Computed values

Within B3LYP-D4/C-PCM, the third transition state in the aqueous cleavage of the Si-O bond of Si(OSiH3)(OH)2-OSiH3 (a cluster model of SiO2) by water (3 further explicit waters, in pure water, associative path; at this point: H transfer) is found to have a Si-O distance (bond to the leaving group) of 1.884 Å and a magnitude of the imaginary frequency of 607 cm-1.